According to DFT (PBEsol), scheelite-type PbWO₄ (-0.5% uniaxial strain parallel to [001]) has a hole mass (harmonic mean over directions) of 1.381 m_e, an energy relative to the unstrained cell of 0.152 meV/atom and a uniaxial stress, positive in tension of -0.331 GPa. According to DFT (r2SCAN), Ba3RhC3N3 (P63/m) (at 2 GPa) has a hole mass (harmonic mean over directions) of 1.289 m_e. According to AM05, Pb₃S₂Te (C2/m) (ordered variant in C2/m) (remark: doubtful) has a hole mass (harmonic mean over directions) of 0.131 m_e. According to DFT (r2SCAN), LuInSe₂ (R3m) has a hole mass (harmonic mean over directions) of 0.239 m_e. At the vdW-DF level, LiSbO₃ (R-3c) shows a hole mass (harmonic mean over directions) of 2.494 m_e. At the AM05 level, MgAg₂ZrSe₄ (I-4) shows a hole mass (harmonic mean over directions) of 1.091 m_e. At the r²SCAN+D3(BJ) level, YbBr₂ (P-3m1) (remark: doubtful: two programs disagree under rVV10) shows a hole mass (harmonic mean over directions) of 7.780 m_e. At the DFT (r2SCAN) level, In₃ScO₆ (R-3) shows a hole mass (harmonic mean over directions) of 2.130 m_e. At the r²SCAN-L level, Ga4Al3PAs6 (R3m) shows a hole mass (harmonic mean over directions) of 0.199 m_e. According to DFT (PBEsol), Cd₂BiPO₆ (Cmc2₁) (remark: doubtful: two programs disagree under PBEsol) has a hole mass (harmonic mean over directions) of 2.694 m_e. At the SCAN level, KAl₂TaO₆ (R-3) (remark: doubtful) shows a hole mass (harmonic mean over directions) of 1.983 m_e. According to DFT (LDA), CO₂ (Pa-3) (under 0.5 GPa pressure) (remark: doubtful) has a hole mass (harmonic mean over directions) of 4.849 m_e.